orthorhombic Bi1 Cs2 Ga1 H2 [Imm2, #44]; r²SCAN+rVV10 with independent particles and r²SCAN+rVV10's gap; electronic permittivity by independent particles: 6.92; spread of the onset of absorption between polarisations: 0.42 eV
rhombohedral Fe3 Mn1 Rh4 [R-3m, #166]; r²SCAN; net magnetic moment: 2.3 μB/atom
rhombohedral Ag2 Li1 Pd2 [R-3m, #166], compare: mixture; RPBE; volume in RPBE: 16.44 Å³ per atom; formation energy in RPBE: -0.186 eV per atom
orthorhombic Nd1 Re4 Si2 [Cmmm, #65]; PBEsol (remark: 4f moments left out); net magnetic moment: 0.0 μB/atom
KGeTe [Cmcm]; r²SCAN; formation energy: -0.5 eV/atom
trigonal Cs1 Ge1 H1 Si1 [P3m1, #156]; HSE06; theoretical band gap: 1.9 eV
orthorhombic In1 Li1 Te2 [I222, #23]; HSE06; theoretical least direct gap: 1.24 eV; vs experiment: In1 Li1 Te2 (chalcopyrite, I-42d): band gap = 1.46 eV
TlLaS2 [R-3m]; DD-RSH-CAM with spin-orbit coupling; theoretical excess of the least direct gap over the band gap by DD-RSH-CAM: 0.46 eV
cubic Li1 Mo1 P1 [F-43m, #216]; r²SCAN; largest atomic moment: 0.75 μB; magnetisation: 0.29 T; size of the spin polarisation at Fermi level: 50 %; lead of parallel spins over the best other order: 9 meV per magnetic atom
orthorhombic B4 Ca1 Co1 [Cmmm, #65]; PBEsol; volume: 9 Å³/atom
cubic Ca1 P1 [Fm-3m, #225]; PBE; net magnetic moment: 0.0 μB/atom
trigonal As1 In1 Se2 Zn2 [P3m1, #156]; r²SCAN+rVV10; density: 5.41 g/cm³; energy above competing phases: 44 meV/atom; cohesive energy: 3.04 eV/atom
monoclinic Li1 N3 Zr2 [C2/m, #12]; r²SCAN; static dielectric constant: 124
tetragonal CsB(OH)4·2H2O [P-421c, #114]; r²SCAN; formation energy: -1.4 eV/atom
rhombohedral Mg2 Nb1 O6 Sc1 [R3, #146]; r²SCAN+rVV10; theoretical band gap: 4.3 eV
monoclinic Ba1 I4 [P21, #4]; r²SCAN+rVV10; theoretical band gap: 1.7 eV